Computed values

When ZrIrGa5 in No. 123 is calculated with r2SCAN, the lattice constant a is 4.226 angstrom and the lattice parameter c is 6.686 angstrom.

When the Sc4AgCu2Ga(10-10) surface in No. 166 (6.7 Å thick film) is calculated with PBEsol, the calculated band gap is 0.00 eV.